clean NiSi(010) (Pnma setting, b the shortest axis), surface Si atom (bonded to 4 Ni and Si, and to Br of the adsorbate; 0.1 Å above the adsorbate-free surface's top heavy atom; one of 2 alike) beside reacted TiBr4 (split into Br3Ti (on Ni and Si) and Br (on Si)), 0.89 nm⁻² coverage | r2SCAN+rVV10 (remark: the thin slab distorts; the surface is metastable, as it has a lower form; other products may be lower) | shortest bond length Si-Ni: 2.26 Å | longest bond length Si-Ni: 2.43 Å | bond length Si-Si: 2.48 Å | bond length Si-Br (to the adsorbate): 2.27 Å